compound  case  method  remark  common logarithm of the forward rate coefficient in s⁻¹, with zero-point correction, at 125 °C  common logarithm of the forward rate coefficient in s⁻¹, with zero-point correction, at 400 °C  log10(k_reverse [s⁻¹]) at 125 °C, incl. ZPE  log10(k_reverse [s⁻¹]) at 400 °C, incl. ZPE
O₂Si≡Si• centre near the SiO₂/Si(110) interface  1.4 Å into the amorphous SiO2 from interface 1, total charge 0, reaction: Si-H → bare Si + H in a nearby bond  RPBE + transition-state theory with a kT/h prefactor  one path at one site in one model; the bonds that change differ from those named; a lower spin state wasn't relaxed; the same calculation in HSE06 missed its lab check  -23.9  -8.6  4.9  8.4